When a freestanding (0001) thin film (t = 4.1 nm) of hexagonal Os (space group No. 194) (19 atomic layers, 300 K, current along [1-100]) is calculated with PBEsol + non-self-consistent spin-orbit coupling on rescaled r2SCAN geometries (remark: not checked against measurements; a lower magnetic state may have been missed), the ballistic conductance per unit width at E − EF = -0.2 eV is 59.4 G₀/nm, the ballistic conductance per unit width at E − EF = -0.1 eV is 59.7 G₀/nm, the ballistic conductance per unit width at E − EF = +0.1 eV is 61.8 G₀/nm and the ballistic conductance per unit width at E − EF = +0.2 eV is 62.5 G₀/nm.
We ran RPBE on rescaled r2SCAN geometries on a freestanding (110) thin film (t = 0.38 nm) of cubic CoSi2 (space group No. 225) (2 atomic layers, 300 K, current along [1-10]) (remark: not checked against measurements) and found that its ballistic conductance per unit width at E − EF = -0.2 eV is 4.90 G₀/nm, its ballistic conductance per unit width at E − EF = -0.1 eV is 4.42 G₀/nm, its ballistic conductance per unit width at E − EF = +0.1 eV is 3.57 G₀/nm and its ballistic conductance per unit width at E − EF = +0.2 eV is 3.19 G₀/nm.
We ran r2SCAN meta-GGA on a free-standing 1.17 nm thick (010) film of NiSi (space group Pnma) (7 atomic layers, with 3.5 O atoms/nm² adsorbed in an ordered layer on the top face, 300 K, current along [001]) (remark: not checked against measurements) and found that its ballistic conductance per unit width is 5.15 G₀/nm, its area-normalized ballistic conductance is 0.341 ×10¹⁵ S/m², its ballistic G/A as a fraction of the bulk value is 0.680, its σ/σ_bulk in the constant relaxation time approximation with τ = τ_bulk is 0.336 and its ballistic conductance relative to the clean film along the same crystal direction is 0.765.
When a freestanding (0001) thin film (t = 0.9 nm) of hexagonal Pd2Si (space group No. 189) (5 atomic layers, both faces Pd/Si-terminated and cut 1.75 Å above the next Pd/Si layer, 300 K, current along [1-100]) is calculated with RPBE on rescaled r2SCAN geometries (remark: not checked against measurements), the ballistic conductance per unit width is 3.79 G₀/nm, the area-normalized ballistic conductance is 0.324 ×10¹⁵ S/m², the ballistic G/A as a fraction of the bulk value is 0.913 and the σ/σ_bulk in the constant relaxation time approximation with τ = τ_bulk is 0.843.
When a freestanding (0001) thin film (t = 0.71 nm) of hexagonal WC (space group No. 187) (5 atomic layers, both faces W-terminated, 300 K, current along [1-100]) is calculated with r2SCAN meta-GGA (remark: not checked against measurements), the ballistic conductance per unit width at E − EF = -0.2 eV is 5.50 G₀/nm, the ballistic conductance per unit width at E − EF = -0.1 eV is 5.00 G₀/nm, the ballistic conductance per unit width at E − EF = +0.1 eV is 4.17 G₀/nm and the ballistic conductance per unit width at E − EF = +0.2 eV is 3.63 G₀/nm.
We ran r2SCAN meta-GGA on a freestanding (100) thin film (t = 0.69 nm) of cubic ZrN (space group No. 225) (3 atomic layers, 300 K, current along [011]) (remark: not checked against measurements) and found that its ballistic conductance per unit width at E − EF = -0.2 eV is 7.46 G₀/nm, its ballistic conductance per unit width at E − EF = -0.1 eV is 8.18 G₀/nm, its ballistic conductance per unit width at E − EF = +0.1 eV is 8.78 G₀/nm and its ballistic conductance per unit width at E − EF = +0.2 eV is 8.80 G₀/nm.
We ran PBEsol on rescaled r2SCAN geometries on a freestanding (100) thin film (t = 0.77 nm) of cubic Ir (space group No. 225) (4 atomic layers, 300 K, current along [011]) (remark: not checked against measurements) and found that its ballistic conductance per unit width is 22.2 G₀/nm, its area-normalized ballistic conductance is 2.24 ×10¹⁵ S/m², its ballistic G/A as a fraction of the bulk value is 1.10 and its σ/σ_bulk in the constant relaxation time approximation with τ = τ_bulk is 0.760.
We ran PBEsol on rescaled r2SCAN geometries on a free-standing 0.21 nm thick (100) film of TiN (space group Fm-3m) (1 atomic layer, 300 K, current along [011]) (remark: not checked against measurements) and found that its ballistic conductance per unit width at E − EF = -0.2 eV is 3.08 G₀/nm, its ballistic conductance per unit width at E − EF = -0.1 eV is 3.45 G₀/nm, its ballistic conductance per unit width at E − EF = +0.1 eV is 3.95 G₀/nm and its ballistic conductance per unit width at E − EF = +0.2 eV is 4.43 G₀/nm.
When a freestanding (100) thin film (t = 1.14 nm) of cubic Rh (space group No. 225) (6 atomic layers, with 6.9 F atoms/nm² adsorbed in an ordered layer on the top face, 300 K, current along [011]) is calculated with RPBE on rescaled r2SCAN geometries (remark: not checked against measurements), the ballistic conductance per unit width is 18.4 G₀/nm, the area-normalized ballistic conductance is 1.23 ×10¹⁵ S/m², the ballistic G/A as a fraction of the bulk value is 0.546, the σ/σ_bulk in the constant relaxation time approximation with τ = τ_bulk is 0.373 and the ballistic conductance relative to the clean film along the same crystal direction is 0.686.
We ran r2SCAN meta-GGA on a freestanding (100) thin film (t = 0.69 nm) of tetragonal NbAs (space group No. 109) (4 atomic layers, 300 K, current along [010]) (remark: not checked against measurements; a slightly lower magnetic state may exist) and found that its ballistic conductance per unit width is 3.76 G₀/nm, its area-normalized ballistic conductance is 0.420 ×10¹⁵ S/m², its ballistic G/A as a fraction of the bulk value is 8.33 and its σ/σ_bulk in the constant relaxation time approximation with τ = τ_bulk is 3.49.
When a freestanding (100) thin film (t = 0.72 nm) of cubic NiAl (space group No. 221) (5 atomic layers, both faces Al-terminated, with 6.1 O atoms/nm² adsorbed in an ordered layer on the top face, 300 K, current along [010]) is calculated with r2SCAN meta-GGA (remark: not checked against measurements), the ballistic conductance per unit width is 7.66 G₀/nm, the area-normalized ballistic conductance is 0.830 ×10¹⁵ S/m², the ballistic G/A as a fraction of the bulk value is 0.840 and the σ/σ_bulk in the constant relaxation time approximation with τ = τ_bulk is 0.590.
When a freestanding (110) thin film (t = 0.67 nm) of cubic Mo (space group No. 229) (3 atomic layers, with 7.1 H atoms/nm² adsorbed in an ordered layer on the top face, 300 K, current along [1-1-1]) is calculated with r2SCAN meta-GGA (remark: not checked against measurements), the ballistic conductance per unit width at E − EF = -0.2 eV is 11.1 G₀/nm, the ballistic conductance per unit width at E − EF = -0.1 eV is 10.4 G₀/nm, the ballistic conductance per unit width at E − EF = +0.1 eV is 12.1 G₀/nm and the ballistic conductance per unit width at E − EF = +0.2 eV is 12.4 G₀/nm.
We ran RPBE on rescaled r2SCAN geometries on a freestanding (10-10) thin film (t = 0.7 nm) of hexagonal Ru (space group No. 194) (6 atomic layers, both faces Ru-terminated and cut 0.78 Å above the next layer, 300 K, current along [1-210]) (remark: not checked against measurements; functionals differ widely on its moments) and found that its ballistic conductance per unit width at E − EF = -0.2 eV is 14.3 G₀/nm, its ballistic conductance per unit width at E − EF = -0.1 eV is 15.5 G₀/nm, its ballistic conductance per unit width at E − EF = +0.1 eV is 14.6 G₀/nm and its ballistic conductance per unit width at E − EF = +0.2 eV is 14.0 G₀/nm.
When a freestanding (10-10) thin film (t = 0.51 nm) of hexagonal TaN (space group No. 187) (4 atomic layers, unlike faces with the top one Ta-terminated, 300 K, current along [1-210]) is calculated with r2SCAN meta-GGA (remark: not checked against measurements; a lower magnetic state may have been missed), the ballistic conductance per unit width is 4.86 G₀/nm, the area-normalized ballistic conductance is 0.741 ×10¹⁵ S/m², the ballistic G/A as a fraction of the bulk value is 20.7 and the σ/σ_bulk in the constant relaxation time approximation with τ = τ_bulk is 23.0.
We ran RPBE on rescaled r2SCAN geometries on a free-standing 2.35 nm thick (110) film of Nb (space group Im-3m) (10 atomic layers, 300 K, current along [001]) (remark: not checked against measurements) and found that its ballistic conductance per unit width at E − EF = -0.2 eV is 54.5 G₀/nm, its ballistic conductance per unit width at E − EF = -0.1 eV is 53.6 G₀/nm, its ballistic conductance per unit width at E − EF = +0.1 eV is 48.1 G₀/nm and its ballistic conductance per unit width at E − EF = +0.2 eV is 44.0 G₀/nm.
When a freestanding (100) thin film (t = 1.1 nm) of cubic CoSi (space group No. 198) (20 atomic layers, both faces Co/Si-terminated and cut 0.87 Å above the next Co/Si layer, 300 K, current along the more conductive in-plane <100> axis) is calculated with PBEsol + non-self-consistent spin-orbit coupling on rescaled r2SCAN geometries (remark: not checked against measurements; functionals differ widely on its moments), the ballistic conductance per unit width is 4.98 G₀/nm, the area-normalized ballistic conductance is 0.352 ×10¹⁵ S/m², the ballistic G/A as a fraction of the bulk value is 4.74 and the σ/σ_bulk in the constant relaxation time approximation with τ = τ_bulk is 3.73.
We ran PBEsol on rescaled r2SCAN geometries on a freestanding (111) thin film (t = 0.62 nm) of cubic NiSi2 (space group No. 225) (6 atomic layers, both faces Si-terminated and cut 0.78 Å above the next Ni layer, with 8 Cl atoms/nm² adsorbed in an ordered layer on the top face, 300 K, current along [10-1]) (remark: not checked against measurements) and found that its ballistic conductance per unit width at E − EF = -0.2 eV is 6.98 G₀/nm, its ballistic conductance per unit width at E − EF = -0.1 eV is 7.08 G₀/nm, its ballistic conductance per unit width at E − EF = +0.1 eV is 3.76 G₀/nm and its ballistic conductance per unit width at E − EF = +0.2 eV is 3.38 G₀/nm.
When a freestanding (110) thin film (t = 0.34 nm) of cubic PtAl (space group No. 198) (6 atomic layers, both faces Al-terminated and cut 0.65 Å above the next Al/Pt layer, 300 K, current along [1-10]) is calculated with RPBE on rescaled r2SCAN geometries (remark: not checked against measurements), the ballistic conductance per unit width at E − EF = -0.2 eV is 2.17 G₀/nm, the ballistic conductance per unit width at E − EF = -0.1 eV is 2.18 G₀/nm, the ballistic conductance per unit width at E − EF = +0.1 eV is 2.81 G₀/nm and the ballistic conductance per unit width at E − EF = +0.2 eV is 2.85 G₀/nm.
We ran RPBE on rescaled r2SCAN geometries on a freestanding (100) thin film (t = 0.65 nm) of orthorhombic TiSi (space group No. 62) (8 atomic layers, both faces Ti-terminated and cut 0.86 Å above the next Si layer, 300 K, current along [010]) (remark: not checked against measurements; very sensitive to the Fermi level) and found that its ballistic conductance per unit width is 0.982 G₀/nm, its area-normalized ballistic conductance is 0.116 ×10¹⁵ S/m², its ballistic G/A as a fraction of the bulk value is 0.459 and its σ/σ_bulk in the constant relaxation time approximation with τ = τ_bulk is 0.266.
When a freestanding (001) thin film (t = 0.64 nm) of orthorhombic TiSi2 (space group No. 70) (with a the shortest axis and c the longest, 3 atomic layers, 300 K, current along [100]) is calculated with PBEsol on rescaled r2SCAN geometries (remark: not checked against measurements), the ballistic conductance per unit width is 5.11 G₀/nm, the area-normalized ballistic conductance is 0.622 ×10¹⁵ S/m², the ballistic G/A as a fraction of the bulk value is 0.925 and the σ/σ_bulk in the constant relaxation time approximation with τ = τ_bulk is 0.483.
When a free-standing 0.64 nm thick (110) film of IrAl (space group Pm-3m) (3 atomic layers, with 7.9 F atoms/nm² adsorbed in an ordered layer on the top face, 300 K, current along [1-10]) is calculated with r2SCAN meta-GGA (remark: not checked against measurements), the ballistic conductance per unit width at E − EF = -0.2 eV is 4.75 G₀/nm, the ballistic conductance per unit width at E − EF = -0.1 eV is 4.43 G₀/nm, the ballistic conductance per unit width at E − EF = +0.1 eV is 3.07 G₀/nm and the ballistic conductance per unit width at E − EF = +0.2 eV is 2.81 G₀/nm.
We ran r2SCAN meta-GGA on a freestanding (100) thin film (t = 0.44 nm) of cubic RuSi (space group No. 221) (3 atomic layers, both faces Si-terminated, 300 K, current along [011]) (remark: not checked against measurements) and found that its ballistic conductance per unit width is 4.95 G₀/nm, its area-normalized ballistic conductance is 0.877 ×10¹⁵ S/m², its ballistic G/A as a fraction of the bulk value is 2.04 and its σ/σ_bulk in the constant relaxation time approximation with τ = τ_bulk is 1.27.
When a freestanding (110) thin film (t = 0.21 nm) of cubic RuAl (space group No. 221) (1 atomic layer, 300 K, current along [1-10]) is calculated with PBEsol on rescaled r2SCAN geometries (remark: not checked against measurements), the ballistic conductance per unit width at E − EF = -0.2 eV is 5.34 G₀/nm, the ballistic conductance per unit width at E − EF = -0.1 eV is 5.16 G₀/nm, the ballistic conductance per unit width at E − EF = +0.1 eV is 4.70 G₀/nm and the ballistic conductance per unit width at E − EF = +0.2 eV is 4.39 G₀/nm.
We ran PBEsol on rescaled r2SCAN geometries on a free-standing 0.45 nm thick (110) film of MoSi2 (space group I4/mmm) (2 atomic layers, 300 K, current along [1-1-1]) (remark: not checked against measurements) and found that its ballistic conductance per unit width is 4.46 G₀/nm, its area-normalized ballistic conductance is 0.765 ×10¹⁵ S/m², its ballistic G/A as a fraction of the bulk value is 4.92 and its σ/σ_bulk in the constant relaxation time approximation with τ = τ_bulk is 3.05.